Simulation summary

With r2SCAN, we obtain for the (20-1) surface of La2AgSn2 (space group C2/m) (ending in La over Sn, La and Sn) a shift of the outer La atoms toward the vacuum, relative to the slab midplane of -0.24 Å.